1. tetragonal Pt₇Hf (space group #139): r2SCAN DOS at EF with SOC 0.83 per eV per atom, cohesive energy with SOC 5.83 eV per atom
2. monoclinic IrCoLi₄O₆ (space group #5): r²SCAN+U hole mass 2° off [101] 2.6 mₑ, b-axis hole effective mass 12 mₑ, hole mass 2° off [101̄] 37 mₑ
3. monoclinic In₃K₂Cl₈ (space group #12): r²SCAN+rVV10 reflectivity (450 nm) 12 %, reflectivity (550 nm) 12 %, reflectivity (633 nm) 10 %, reflectivity (650 nm) 10 %
4. hexagonal Nb₉Co₂S₆ (space group #189): r2SCAN total magnetic moment per atom 0.0 μB/atom
5. orthorhombic Cr₂F₇ (space group #74): r²SCAN+U band gap pressure coefficient 4.1 meV/GPa, calculated band gap volume deformation potential -0.07 eV, calculated direct band gap deformation potential ∂Eg,dir/∂ln V -0.07 eV, log-log slope of magnetic moment versus volume 0.02, K 17.8 GPa
6. tetragonal IrLaSi₃ (space group #107): r2SCAN per-atom electron population of the occupied Si(3p) states 2.6, occupied Si 3p band centre relative to EF -3.98 eV
7. monoclinic C₁₀H₁₀N₂O₆ (space group #14): r²SCAN+rVV10 shifted to the HSE06 gap calculated onset–gap separation (E_onset − E_gap) 0.18 eV, direct optical absorption onset E_onset at 10 μm⁻¹ 3.62 eV, direct optical absorption coefficient α at λ = 589 nm 0.00 per μm, limiting efficiency of a 0.5-micrometre-thick solar cell based on the direct absorption spectrum 8.2 %
8. monoclinic C₁₆H₁₂CdO₅ (space group #13): r²SCAN+rVV10 ΔEf -0.3 eV per atom
9. orthorhombic AlAgLa (space group #44): r2SCAN density of states at the Fermi energy 0.53 per eV per atom
10. orthorhombic Ga₂CuPd₂La (space group #65): r2SCAN C44 47.2 GPa, C55 51.2 GPa, C66 31.2 GPa
11. CaGeAs (space group P4/nmm): r2SCAN CIE L* 73, a* value -6, b* value 7, CIE 1976 a,b chroma 10
12. hexagonal Sn₂Al₃CuSc₃ (space group #189): r2SCAN spectral extent of optical hyperbolicity 0.00 eV, mean imaginary part of the interband dielectric function from 800 to 2500 nm 23
13. triclinic SnFe₂LaO₆ (space group #1): r²SCAN+U B/G ratio 2.53, longitudinal sound velocity vL 5.95 km s⁻¹, S-wave velocity VS 3.03 km s⁻¹, Debye-averaged speed of sound 3.39 km s⁻¹, characteristic Debye temperature Θ 437 K, minimum lattice thermal conductivity κ_min 1.2 W/(m·K)
14. orthorhombic Au₅NiMg₆ (space group #65): r2SCAN mean atomic volume 17 Å³ per atom
15. monoclinic Pb₂CoWO₆ (lead cobalt tungstate) (space group #12): r²SCAN+U shifted to the HSE06 gap long-wavelength limit of the optical refractive index n∞ 2.51, clamped-ion dielectric permittivity ε(∞) 6.30, optical constant n at 589 nm 2.64, long-wavelength refractive-index anisotropy 0.045, optical anisotropy Δn (589 nm) 0.058, Abbe coefficient 15
16. tetragonal IrRuYGe₂ (space group #119): r2SCAN (remark: metallic, and in good metals electrons carry most of the heat) B/G ratio 1.94, longitudinal sound velocity vL 5.16 km s⁻¹, S-wave velocity VS 2.85 km s⁻¹, Debye-averaged speed of sound 3.18 km s⁻¹, characteristic Debye temperature Θ 364 K, minimum lattice thermal conductivity κ_min 0.89 W/(m·K)
17. NaTl2 (space group I4/mmm): r2SCAN zz component of the Na electric-field-gradient tensor in its principal axis system -0.06 ×10²¹ V/m², asymmetry parameter η of the Na EFG tensor 0.00, Na quadrupolar coupling magnitude 0.153 MHz, Na NQR frequency ν_NQR (highest line) 0.076 MHz, zz component of the Tl electric-field-gradient tensor in its principal axis system -3.95 ×10²¹ V/m², asymmetry parameter η of the Tl EFG tensor 0.00
18. tetragonal Ru₂WTa₃ (space group #123): r2SCAN average partial charge on tantalum by Bader partitioning 1.06 e, average partial charge on tungsten by Bader partitioning -0.75 e, average partial charge on ruthenium by Bader partitioning -1.21 e
19. tetragonal perovskite strontium tantalum oxynitride: r2SCAN calculated Eg^dir 1.20 eV, calculated SOC-corrected band gap 1.11 eV; vs experiment: band gap 2.1 eV, optical gap 2.1 eV (powder, diffuse reflectance onset)
20. Ni4PdAl5 (space group P4/mmm): r2SCAN unscreened intraband plasma energy 6.90 eV, lowest principal unscreened plasma frequency 6.33 eV, energy of the lowest plasmon mode 17.92 eV, plasmonic figure of merit −ε′/ε″ at 633 nm 0.03, solar absorptivity of the opaque material 36 %, VLT (10 nm film) 47 %
21. orthorhombic Th₄Sb₃N₄ (space group #38): r2SCAN reflectivity (450 nm) 36 %, reflectivity (550 nm) 43 %, reflectivity (633 nm) 34 %, reflectivity (650 nm) 32 %
22. rhombohedral Zn₃NiSc₂ (space group #166): r2SCAN Ni quadrupolar coupling magnitude 1.93 MHz, Ni NQR frequency ν_NQR (highest line) 0.963 MHz, zz component of the Zn electric-field-gradient tensor in its principal axis system -2.41 ×10²¹ V/m², asymmetry parameter η of the Zn EFG tensor 0.56, Zn quadrupolar coupling magnitude 7.10 MHz, Zn NQR frequency ν_NQR (highest line) 2.02 MHz
23. orthorhombic AuLaOS (space group #67): r2SCAN B/G ratio 2.45, longitudinal sound velocity vL 3.95 km s⁻¹, S-wave velocity VS 2.03 km s⁻¹, Debye-averaged speed of sound 2.28 km s⁻¹, characteristic Debye temperature Θ 252 K, minimum lattice thermal conductivity κ_min 0.61 W/(m·K)
24. tetragonal FeBaP (space group #129): r²SCAN+rVV10 maximum spin moment within an atomic sphere 2.46 Bohr magnetons